DFT results

With r²SCAN, we obtain for Ru₂Fe (space group #63) a cell volume per atom of 13 A^3/atom.
Calculations on Gd3O4 (space group Pmn21) with r²SCAN yield a cell volume per atom of 17 A^3/atom.
With r2SCAN+rVV10, we obtain for ZrSe₄ (space group #11) a cell volume per atom of 26 A^3/atom.
With r²SCAN, we obtain for SnCa₂PF₃ (space group #166) a cell volume per atom of 18 A^3/atom.
Calculations on Be4SnS4 (space group I41md) with r2SCAN+rVV10 yield a cell volume per atom of 16 A^3/atom.
With HSE, we obtain for MnLiCsS₂ (space group #119) a cell volume per atom of 25 A^3/atom.
With r²SCAN, we obtain for SrScO (space group P2/m) a cell volume per atom of 27 A^3/atom.
With HSE, we obtain for Cu3NiO5 (space group P-1) a cell volume per atom of 11 A^3/atom.